First-principles data

According to r2SCAN on HSE06 geometries, a rhodium substitutional on indium (RhIn) in c-In2O3 (charge +2, spin 1, on the In site with 6 O at a mean 2.18 Å, about Ci symmetry, nucleus: In with 6 O at 2.12 to 2.28 Å, 3.35 Å from the atom with the most spin, mean of 2 alike) (remark: the isotropic part lacks core polarization) has a ¹¹⁵In isotropic hyperfine constant of -10.7 MHz and an anisotropic ¹¹⁵In hyperfine interaction constant b (A∥ = a + 2b) of 0.31 MHz.
According to r2SCAN on HSE06 geometries, the vacancy-hydrogen pair (V_P–H_i) in zinc-blende InP [F-43m] (charge +1, spin 1/2, about Cs symmetry, nucleus: In with 3 P at 2.56 to 2.60 Å, with the most spin) (remark: this charge is never the stable one; the isotropic part lacks core polarization; in a test radical the isotropic part was over 25% off the all-electron value) has a ¹¹⁵In isotropic hyperfine constant of 2662 MHz and an anisotropic ¹¹⁵In hyperfine interaction constant b (A∥ = a + 2b) of 122 MHz.